Within r²SCAN, tetragonal Sr<sub>17</sub>LaCoTi<sub>6</sub>Ge<sub>2</sub>O<sub>36</sub> in I4mm is found to have a r2SCAN electronic dielectric constant of 4.58. Within Boltzmann equation in r2SCAN, monoclinic ZnCo<sub>2</sub>O<sub>4</sub> in P2/m is found to have a r2SCAN BTE coherent share of κ<sub>lat</sub> at 300 K of 3.14 %, a ratio of maximum to minimum directional lattice thermal conductivity at 300 K from the Boltzmann transport equation with the r2SCAN functional of 4.13, a lattice thermal conductivity along the least conductive direction at 300 K (BTE, r2SCAN) of 3.98 W/mK, a mean ratio of phonon line width to phonon frequency at 300 K (DFT-BTE, r2SCAN) of 1.96 % and an average lattice thermal conductivity at 300 K from the Boltzmann transport equation with r2SCAN of 10.92 W/mK. tetragonal InO in I4/mmm was studied in r²SCAN, where its κ<sub>L</sub> along a at 300 K (BTE, r2SCAN) equals 25.16 W/mK, its r2SCAN lattice thermal conductivity κ<sub>L</sub> in the b direction at 300 K from the phonon Boltzmann equation equals 25.16 W/mK, its r2SCAN BTE lattice thermal conductivity along c at 300 K equals 20.37 W/mK, its κ-weighted median phonon MFP (r2SCAN, BTE, 300 K) equals 122.0 nm, its isotope-pure κ<sub>ph</sub> at T = 300 K, averaged over directions (BTE, r2SCAN) equals 23.59 W/mK and its 4-phonon to total scattering rate ratio τ<sub>4ph</sub>⁻¹/τ<sub>tot</sub>⁻¹ for heat-carrying modes at 300 K (r2SCAN) equals 6 %. orthorhombic Ca<sub>2</sub>Ni<sub>2</sub>Cd in Immm was studied in r²SCAN, where its rms Fermi velocity equals 5.43 10⁵ m/s, its intraband plasma frequency for a-axis polarisation equals 4.66 eV, its unscreened plasma frequency along b equals 4.69 eV and its intraband plasma frequency for c-axis polarisation equals 4.08 eV. Within r2SCAN+rVV10, monoclinic InAl<sub>2</sub>Sb<sub>3</sub> in Cc is found to have a formation energy of -0.2 eV per atom. rhombohedral Mg<sub>3</sub>In<sub>2</sub>B<sub>2</sub> in R-3m (spin-orbit: if heavy) was studied in r²SCAN, where its r2SCAN square-wire resistivity ρ (w = 8 nm, T = 300 K, any SOC correction included) equals 16.6 micro-ohm cm. Within r²SCAN, monoclinic Cu<sub>2</sub>ZnSiSe<sub>2</sub>S<sub>2</sub> in C2 is found to have a ρ<sub>calc</sub> of 4.73 g/cm^3, an energy above the lowest-energy combination of other phases of 10 meV atom⁻¹ and a cohesive energy per atom of 3.69 eV per atom. orthorhombic TlCuTiS<sub>3</sub>(010) in Cmcm was studied in r²SCAN, where its ionisation energy equals 4.0 eV.